When the band of the rock of NH2 bonded to Si (mixed with the Si-N stretch of NH2 bonded to Si; the lower in wavenumber of 2 such; 3 modes per cell) at the reacting site after the step N-H* + MoO2Cl2 → N-MoO2Cl* + HCl on Si(100)-(2×1) with coadsorbed NH2 and H (one pair per dimer, all NH2 along one edge of the dimer row) (1.2 nm² supercell) is calculated with PBEsol (remark: not checked against measurements; the product may have lower forms; rough, from few k-points), the integrated IR absorption intensity per cell, summed over both in-plane polarisations is 170 km/mol.
We ran PBEsol on the band of the scissor of CH2 bonded to two C (mixed with the antisymmetric deformation of CH3 bonded to C; one mode per cell) at the reacting site after the step O-H* + Si(nPr)Cl3 → O-Si(nPr)Cl2* + HCl on amorphous SiO2 with 4.1 OH/nm² (1.5 nm² supercell) (remark: not checked against measurements; one small patch, and a learned potential made the glass; the product may have lower forms; rough, from few k-points) and found that its integrated IR absorption intensity per cell, summed over both in-plane polarisations is 2.0 km/mol.